Computed values

Compound; Space group; Method; C13 [GPa]; C33 [GPa]; C44 [GPa]; Poisson's ratio from the Hill-averaged bulk and shear moduli; Polycrystalline longitudinal elastic wave velocity v_l [km/s]; Transverse wave speed c_T in a polycrystalline solid [km/s]
CdHgZn2S4; I-42m; DFT (PBEsol); 60.39; 91.55; 33.73; 0.345; 4.318; 2.099